Task: estimate the r2SCAN result for an O atom (bonded to 3 In and 1 Zn; 3.48 Å from the defect) at an O vacancy holding one H (charge -1; as H on metal; the missing O was bonded to 3 In and 1 Ga; nearest metals In at 1.6 Å, In at 1.8 Å, In at 2.2 Å, Zn at 3.5 Å and Ga at 3.6 Å) in InGaZnO₄ in the amorphous state (remark: such values missed their lab check; a learned potential made the glass; metals trap two of the electrons, and in HSE06 such forms are almost never as stable as charge +1).
Answer: quadrupole coupling C_Q of ¹⁷O 1.89 MHz and field-gradient asymmetry η 0.77